Formula	System	Theory	Remark	Result
amorphous phase of In-Ga-Zn-O with 2:1:1 cation stoichiometry	In atom (bonded to 6 O; 2.62 Å from the defect) at interstitial H (charge -1; as a hydroxyl; nearest metals In at 2.6 Å, Zn at 2.6 Å, In at 2.6 Å, In at 2.6 Å and Zn at 2.7 Å)	HSE06 on r2SCAN geometries	such values missed their lab check, which had only other elements; a learned potential made the glass; it may ionize in a larger cell; metals trap two of the electrons, and in HSE06 such forms are almost never as stable as charge +1	¹¹⁵In quadrupolar coupling constant C_Q 197 MHz
In2O3 (amorphous)	In atom (bonded to 5 O; 2.47 Å from the defect) at an O vacancy holding one H (charge +1; as H on metal; the missing O was bonded to 3 In; nearest metals In at 2.0 Å, In at 2.2 Å, In at 2.5 Å, In at 3.2 Å and In at 3.7 Å)	r²SCAN	such values missed their lab check, which had only other elements; a learned potential made the glass	¹¹⁵In quadrupolar coupling constant C_Q 379 MHz; asymmetry parameter of the nuclear quadrupole interaction 0.02
amorphous phase of In-Ga-Zn-O with 10:1:1 cation stoichiometry	In atom (bonded to 5 O at 2.04 to 2.18 Å), pristine, quenched model 3	r²SCAN	such values missed their lab check, which had only other elements; a learned potential made the glass	¹¹⁵In quadrupolar coupling constant C_Q 238 MHz; asymmetry parameter of the nuclear quadrupole interaction 0.57
amorphous InGaO_x (In/Ga = 1/1)	In atom (bonded to 5 O; 3.44 Å from the defect) at an O vacancy holding one H (charge -1; as H on metal; the missing O was bonded to 3 In; nearest metals In at 1.7 Å, In at 1.9 Å, In at 2.4 Å, Ga at 3.4 Å and In at 3.4 Å)	LAK on r2SCAN geometries	such values missed their lab check, which had only other elements; a learned potential made the glass; metals trap two of the electrons, and in HSE06 such forms are almost never as stable as charge +1	¹¹⁵In quadrupolar coupling constant C_Q 321 MHz
amorphous InZnO_x (In/Zn = 1/1)	In atom (bonded to 5 O; to 4 O without the defect; 3.92 Å from the defect) at an O vacancy (charge 0; the missing O was bonded to 2 In and 1 Zn; nearest metals In at 1.7 Å, Zn at 2.0 Å, In at 2.2 Å, In at 3.1 Å and Zn at 3.8 Å)	HSE06 on r2SCAN geometries	such values missed their lab check, which had only other elements; a learned potential made the glass	¹¹⁵In quadrupolar coupling constant C_Q -241 MHz
InGaZnO4 (amorphous)	In atom (neighbours O at 2.03, 2.16, 2.22 and 2.32 Å; H at 1.89 and 2.45 Å; nearest metal In at 3.13 Å; 1.89 Å from the defect) at an O vacancy holding two H (charge 0; as two H on metals; the missing O was bonded to 2 In and 1 Zn; nearest metals In at 2.0 Å, In at 2.4 Å, Zn at 3.2 Å, Ga at 3.3 Å and Ga at 3.6 Å)	r²SCAN	such values missed their lab check, which had only other elements; a learned potential made the glass	¹¹⁵In quadrupolar coupling constant C_Q -340 MHz; asymmetry parameter of the nuclear quadrupole interaction 0.39
amorphous phase of In-Ga-Zn-O with 2:2:1 cation stoichiometry	In atom (bonded to 6 O; 2.71 Å from the defect) at interstitial H (charge -1; as H on metal; nearest metals Ga at 1.8 Å, In at 2.0 Å, In at 2.7 Å, In at 3.0 Å and Ga at 3.0 Å)	HSE06 on r2SCAN geometries	such values missed their lab check, which had only other elements; a learned potential made the glass; usually not the lowest form at this charge	¹¹⁵In quadrupolar coupling constant C_Q 182 MHz
amorphous phase of In-Ga-Zn-O with 3:1:2 cation stoichiometry	In atom (bonded to 5 O; to 4 O without the defect; 3.71 Å from the defect) at an O vacancy holding one H (charge +1; as H on metal; the missing O was bonded to 3 In; nearest metals In at 2.0 Å, In at 2.3 Å, In at 2.5 Å, Zn at 3.6 Å and In at 3.7 Å)	r²SCAN	such values missed their lab check, which had only other elements; a learned potential made the glass; the sign means little, as η is near 1	¹¹⁵In quadrupolar coupling constant C_Q 112 MHz; asymmetry parameter of the nuclear quadrupole interaction 0.91
amorphous phase of In-Ga-Zn-O with 2:1:3 cation stoichiometry	In atom (bonded to 5 O; to 6 O without the defect; 2.19 Å from the defect) at an O vacancy (charge +2; the missing O was bonded to 2 In and 1 Zn; nearest metals Zn at 2.1 Å, In at 2.2 Å, In at 2.3 Å, In at 3.3 Å and Zn at 3.5 Å)	LAK on r2SCAN geometries	such values missed their lab check, which had only other elements; a learned potential made the glass; the sign means little, as η is near 1	¹¹⁵In quadrupolar coupling constant C_Q -192 MHz
amorphous phase of In-Ga-Zn-O with 1:4:1 cation stoichiometry	In atom (bonded to 6 O at 2.06 to 2.62 Å), pristine, quenched model 2	r2SCAN with semicore states	such values missed their lab check, which had only other elements; a learned potential made the glass	¹¹⁵In quadrupolar coupling constant C_Q -164 MHz
amorphous phase of In-Ga-Zn-O with 4:1:1 cation stoichiometry	In atom (bonded to 5 O and 1 H; to 6 O without the defect; 2.07 Å from the defect) at an O vacancy holding two H (charge +2; as one H on metal and a hydroxyl; the missing O was bonded to 3 In and 1 Zn; nearest metals Zn at 1.9 Å, In at 2.1 Å, In at 2.2 Å, In at 2.4 Å and In at 3.6 Å)	r²SCAN	such values missed their lab check, which had only other elements; a learned potential made the glass	¹¹⁵In quadrupolar coupling constant C_Q 108 MHz; asymmetry parameter of the nuclear quadrupole interaction 0.65
amorphous phase of In-Ga-Zn-O with 3:1:1 cation stoichiometry	In atom (with a share of the trapped electrons; neighbours O at 2.12, 2.12, 2.32 and 2.50 Å; nearest metal Ga at 2.71 Å; 1.69 Å from the defect) at an O vacancy (charge 0; the missing O was bonded to 3 In and 1 Ga; nearest metals In at 1.7 Å, Ga at 1.7 Å, In at 2.6 Å, In at 2.8 Å and In at 3.5 Å)	r²SCAN	such values missed their lab check, which had only other elements; a learned potential made the glass; the sign means little, as η is near 1	¹¹⁵In quadrupolar coupling constant C_Q 262 MHz; asymmetry parameter of the nuclear quadrupole interaction 0.86
amorphous phase of In-Ga-Zn-O with 5:1:3 cation stoichiometry	In atom (bonded to 5 O; to 6 O without the defect; 2.56 Å from the defect) at an O vacancy holding two H (charge +2; as one H on metal and a hydroxyl; the missing O was bonded to 3 In and 1 Zn; nearest metals In at 2.1 Å, In at 2.1 Å, In at 2.6 Å, Zn at 2.7 Å and In at 3.6 Å)	LAK on r2SCAN geometries	such values missed their lab check, which had only other elements; a learned potential made the glass; includes a lasting rearrangement of the glass; the sign means little, as η is near 1	¹¹⁵In quadrupolar coupling constant C_Q -157 MHz
amorphous InGaO_x (In/Ga = 3/1)	In atom (bonded to 5 O; to 6 O without the defect; 3.59 Å from the defect) at an O vacancy holding one H (charge -1; as H on metal; the missing O was bonded to 4 In; nearest metals Ga at 1.6 Å, In at 2.2 Å, In at 2.3 Å, In at 2.6 Å and In at 3.7 Å)	r²SCAN	such values missed their lab check, which had only other elements; a learned potential made the glass; it may ionize in a larger cell; metals trap two of the electrons, and in HSE06 such forms are almost never as stable as charge +1	¹¹⁵In quadrupolar coupling constant C_Q 334 MHz; asymmetry parameter of the nuclear quadrupole interaction 0.88
amorphous phase of In-Ga-Zn-O with 4:2:3 cation stoichiometry	In atom (bonded to 6 O at 2.05 to 2.51 Å), pristine, quenched model 2	r²SCAN	such values missed their lab check, which had only other elements; a learned potential made the glass	¹¹⁵In quadrupolar coupling constant C_Q 324 MHz; asymmetry parameter of the nuclear quadrupole interaction 0.62
amorphous In-Zn oxide (In:Zn = 2:1)	In atom (bonded to 6 O; 3.51 Å from the defect) at interstitial H (charge +1; as a hydroxyl; nearest metals Zn at 2.7 Å, In at 2.7 Å, In at 2.9 Å, Zn at 3.0 Å and In at 3.2 Å)	LAK on r2SCAN geometries	such values missed their lab check, which had only other elements; a learned potential made the glass	¹¹⁵In quadrupolar coupling constant C_Q 245 MHz